Simulation summary

We ran perturbation theory (r2SCAN) on Cu2S [P43212] (temperature: 900, bands: hse06, carriers: electrons, doping: 19) and found that its electronic permittivity, as AMSET was given it is 11.7. We ran perturbation theory (r2SCAN) on rhombohedral Sb2TeS2 [R-3m, #166] and found that its electronic permittivity, as AMSET was given it is 20.6. When Ag2HgSiSe4 [I-42m] is calculated with perturbation theory (r2SCAN), the electronic permittivity, as AMSET was given it is 9.2. When tetragonal BeCdSi2As4 [I-4, #82] is calculated with perturbation theory (r2SCAN), the electronic permittivity, as AMSET was given it is 10.7. We ran perturbation theory (r2SCAN) on trigonal AgScSe2 [P3m1, #156] (temperature: 300, bands: hse06, carriers: electrons, doping: 19) and found that its electronic permittivity, as AMSET was given it is 8.4. We ran perturbation theory (r2SCAN) on trigonal Mo2TeSe3 [P3m1, #156] and found that its electronic permittivity, as AMSET was given it is 13.8. We ran perturbation theory (r2SCAN) on β-CdP2 [P43212] and found that its electronic permittivity, as AMSET was given it is 8.9. When ZrS2 [P-3m1] is calculated with perturbation theory (r2SCAN), the electronic permittivity, as AMSET was given it is 8.1. When rhombohedral Bi2SeS2 [R-3m, #166] is calculated with perturbation theory (r2SCAN), the electronic permittivity, as AMSET was given it is 12.6. When chalcopyrite MgSnAs2 (temperature: 900, bands: hse06, carriers: electrons, doping: 19) is calculated with perturbation theory (r2SCAN), the electronic permittivity, as AMSET was given it is 9.7. We ran perturbation theory (r2SCAN) on orthorhombic LaBiSe3 [Cmcm, #63] and found that its electronic permittivity, as AMSET was given it is 11.5. When Ta2Se9 [P-1] is calculated with perturbation theory (r2SCAN), the electronic permittivity, as AMSET was given it is 8.9. We ran perturbation theory (r2SCAN) on tetragonal BeGeAs2 [I-42d, #122] and found that its electronic permittivity, as AMSET was given it is 11.2. When orthorhombic Rb2CuTaTe4 [Fddd, #70] (temperature: 600, bands: hse06, carriers: electrons, doping: 19) is calculated with perturbation theory (r2SCAN), the electronic permittivity, as AMSET was given it is 5.6. We ran perturbation theory (r2SCAN) on beta-gallium(II) selenide [P6_3/mmc, #194] and found that its electronic permittivity, as AMSET was given it is 6.8. We ran perturbation theory (r2SCAN) on orthorhombic BaYCuS3 [Cmcm, #63] and found that its electronic permittivity, as AMSET was given it is 6.0. We ran perturbation theory (r2SCAN) on orthorhombic K2AuSb [Cmcm, #63] and found that its electronic permittivity, as AMSET was given it is 6.9. When La3CuSnSe7 [P63] is calculated with perturbation theory (r2SCAN), the electronic permittivity, as AMSET was given it is 8.1. When orthorhombic Be2PN3 [Cmc2_1, #36] is calculated with perturbation theory (r2SCAN), the electronic permittivity, as AMSET was given it is 4.3. When cubic Mg3CdS4 [P-43m, #215] is calculated with perturbation theory (r2SCAN), the electronic permittivity, as AMSET was given it is 4.1. When tetragonal CuIn5Se4S4 [P-42m, #111] is calculated with perturbation theory (r2SCAN), the electronic permittivity, as AMSET was given it is 7.4. When sulvanite-type copper vanadium telluride is calculated with perturbation theory (r2SCAN), the electronic permittivity, as AMSET was given it is 10.6. When cubic AcAs [Fm-3m, #225] (temperature: 300, bands: hse06, carriers: holes, doping: 19) is calculated with perturbation theory (r2SCAN), the electronic permittivity, as AMSET was given it is 13.4. We ran perturbation theory (r2SCAN) on chalcopyrite ZnSnP2 [I-42d] (temperature: 600, bands: hse06, carriers: electrons, doping: 19) and found that its electronic permittivity, as AMSET was given it is 10.5. When orthorhombic YWB4 [Pbam, #55] is calculated with perturbation theory (r2SCAN), the electronic permittivity, as AMSET was given it is 29.1. We ran perturbation theory (r2SCAN) on rhombohedral Sc2GeI2 [R-3m, #166] and found that its electronic permittivity, as AMSET was given it is 11.9. We ran perturbation theory (r2SCAN) on rhombohedral Y3InS6 [R3, #146] and found that its electronic permittivity, as AMSET was given it is 6.1. When monoclinic Cu2In2TeS3 [C2, #5] is calculated with perturbation theory (r2SCAN), the electronic permittivity, as AMSET was given it is 10.1. We ran perturbation theory (r2SCAN) on monoclinic CsInI2 [P2_1/c, #14] and found that its electronic permittivity, as AMSET was given it is 4.4. We ran perturbation theory (r2SCAN) on CuAl5S8 thiospinel and found that its electronic permittivity, as AMSET was given it is 6.1. When monoclinic AgBi2Se3Cl [P2_1/m, #11] is calculated with perturbation theory (r2SCAN), the electronic permittivity, as AMSET was given it is 13.2. When AgMgGaTe3 [Cm] is calculated with perturbation theory (r2SCAN), the electronic permittivity, as AMSET was given it is 7.9.